Task: estimate the MS-PBEl result for In4NP2Sb [P3m1] (P3m1 order with 30% unlike pairs) (remark: doubtful: it includes the strain energy of another functional's geometry).
Answer: configurational energy relative to the ordered P3m1 structure containing 40% unlike pairs 0.873 meV/atom

Task: estimate the HSE06 result for Ga4N2PAs [P3m1, trigonal] (P3m1 order with 20% unlike pairs) (remark: doubtful: it includes the strain energy of another functional's geometry).
Answer: configurational energy relative to the ordered P3m1 structure containing 40% unlike pairs -23.80 meV/atom